Computed values

When neutral antisite Pd on the Sr sublattice (20-fold site) in SrPd$_2$Zn (space group C2/m, #12) (supercell size: 36 atoms, reference: pure elements) is calculated with r2SCAN meta-GGA, the ΔE$_f$ is 1.51 eV.